Formula, Space group, Case, Functional, Average lateral strain [%]
Ca2In3As3, P4mm, -0.5% uniaxial strain along [110], PBEsol, 0.158
hexagonal NbTaCN, "P-6, No. 174", +2% strain applied along the [0001] axis, PBE, -0.424
rhombohedral scandium aluminum oxide ScAlO3, "R32, No. 155", +1% strain applied along the [0001] axis, PBEsol, -0.236
hexagonal titanium chromium aluminum nitride Ti4CrAlN2, "P-6m2, No. 187", -0.5% strain applied along the [0001] axis, PBEsol, 0.088
tetragonal cadmium mercury telluride CdHgTe2, "P4/mmm, No. 123", +1.5% strain applied along the [001] axis, LDA, -0.347
tetragonal barium titanium tin oxide Ba2TiSnO6, "P4/mmm, No. 123", +2% strain applied along the [001] axis, r2SCAN, -0.481
2H-GaSb, -, -1% strain applied along the [0001] axis, PBE, 0.206
tetragonal intermetallic MnFe3PdNi3, "P4mm, No. 99", -1% strain applied along the [110] axis, PBE, 0.376
rutile TiO2, "P4_2/mnm, No. 136", +1% strain applied along the [001] axis, PBE, -0.345
rhombohedral TiBaO3, "R3m, No. 160", +2% strain applied along the [0001] axis, PBE, -0.150
rhombohedral gallium aluminum antimonide Ga6AlSb7, "R3m, No. 160", +0.8% strain applied along the [0001] axis, PBE, -0.145
rhombohedral hafnium tungsten carbide Hf2W2C3, "R-3m, No. 166", +1.5% strain applied along the [0001] axis, PBE, -0.303
TiS, P63/mmc, -1% uniaxial strain along [0001], PBE, 0.346
hexagonal intermetallic Hf5GaSn3, "P6_3/mcm, No. 193", -0.5% strain applied along the [1-100] axis, PBEsol, 0.120
Cd5S4Te, R3m, -0.75% uniaxial strain along [0001], PBEsol, 0.234
Fe2PtNi5, P4/mmm, +0.5% uniaxial strain along [001], PBEsol, -0.180